DFT results

Task: estimate the SevenNet-l3i5 (machine-learned potential) result for Al2NP (space group R3m).
Answer: elastic stiffness coefficient c44 28.07 GPa, Poisson's ratio (Hill) 0.338, empirical Vickers hardness estimate 5.433 GPa, polycrystalline longitudinal sound velocity 7.274 km/s, polycrystalline shear wave velocity 3.597 km/s and Debye characteristic temperature from elastic data 490.0 K

Task: estimate the DFT-HSE06 result for GaCuIrMg (space group F4̄3m, #216).
Answer: elastic stiffness coefficient c44 85.01 GPa and Poisson's ratio (Hill) 0.383

Q: What does SevenNet-l3i5 (machine-learned potential) give for PtGdLiGe₂ (space group I4̄m2, #119)?
A: The elastic stiffness coefficient c44 is 39.88 GPa, the Poisson's ratio (Hill) is 0.350, the polycrystalline longitudinal sound velocity is 3.857 km/s, the polycrystalline shear wave velocity is 1.851 km/s and the Debye characteristic temperature from elastic data is 235.3 K.

Q: What does PET-OMat-S (machine-learned potential) give for B₂NP (space group P4̄m2, #115)?
A: The elastic stiffness coefficient c44 is 227.3 GPa, the Poisson's ratio (Hill) is 0.164, the empirical Vickers hardness estimate is 29.39 GPa, the polycrystalline longitudinal sound velocity is 12.39 km/s, the polycrystalline shear wave velocity is 7.857 km/s and the Debye characteristic temperature from elastic data is 1248 K.

Q: What does MACE-MPA-0 (machine-learned potential) give for PdPtTi₂ (space group P4/mmm, #123)?
A: The elastic stiffness coefficient c44 is 75.90 GPa, the Poisson's ratio (Hill) is 0.369, the polycrystalline longitudinal sound velocity is 4.789 km/s, the polycrystalline shear wave velocity is 2.182 km/s and the Debye characteristic temperature from elastic data is 292.9 K.

Q: What does SevenNet-l3i5 (machine-learned potential) give for Nb₅Zr₂ (space group R3̄m, #166) (remark: doubtful: it relaxed to a cell whose proportions differ from the given one's by over 8%)?
A: The elastic stiffness coefficient c44 is 30.62 GPa, the Poisson's ratio (Hill) is 0.406, the polycrystalline longitudinal sound velocity is 4.670 km/s, the polycrystalline shear wave velocity is 1.854 km/s and the Debye characteristic temperature from elastic data is 231.4 K.

Q: What does PET-OMAD-S (machine-learned potential) give for GaIn₆SbAs₆ (space group R3m, #160)?
A: The elastic stiffness coefficient c44 is 22.63 GPa, the Poisson's ratio (Hill) is 0.289, the empirical Vickers hardness estimate is 3.948 GPa, the polycrystalline longitudinal sound velocity is 3.973 km/s, the polycrystalline shear wave velocity is 2.166 km/s and the Debye characteristic temperature from elastic data is 236.0 K.

Task: estimate the PET-OMAD-S (machine-learned potential) result for TlMgSb (space group P4/nmm, #129).
Answer: elastic stiffness coefficient c44 2.14 GPa, Poisson's ratio (Hill) 0.388, polycrystalline longitudinal sound velocity 2.456 km/s, polycrystalline shear wave velocity 1.051 km/s and Debye characteristic temperature from elastic data 115.9 K

Q: What does SevenNet-0 (machine-learned potential) give for Ti2MoCu (space group P4/mmm)?
A: The elastic stiffness coefficient c44 is 14.00 GPa, the Poisson's ratio (Hill) is 0.425, the polycrystalline longitudinal sound velocity is 4.757 km/s, the polycrystalline shear wave velocity is 1.714 km/s and the Debye characteristic temperature from elastic data is 233.7 K.

Task: estimate the DFT-HSE06 result for Cd₂AgSc (space group Fm3̄m, #225).
Answer: elastic stiffness coefficient c44 58.60 GPa and Poisson's ratio (Hill) 0.342

Q: What does MACE-MPA-0 (machine-learned potential) give for Cu3SbTe4 (space group I-42m)?
A: The elastic stiffness coefficient c44 is 15.42 GPa, the Poisson's ratio (Hill) is 0.372, the polycrystalline longitudinal sound velocity is 3.197 km/s, the polycrystalline shear wave velocity is 1.442 km/s and the Debye characteristic temperature from elastic data is 157.8 K.

Task: estimate the PET-OMat-S (machine-learned potential) result for AlPt₂Mg (space group I4/mmm, #139).
Answer: elastic stiffness coefficient c44 78.98 GPa, Poisson's ratio (Hill) 0.335, polycrystalline longitudinal sound velocity 4.394 km/s, polycrystalline shear wave velocity 2.187 km/s and Debye characteristic temperature from elastic data 295.4 K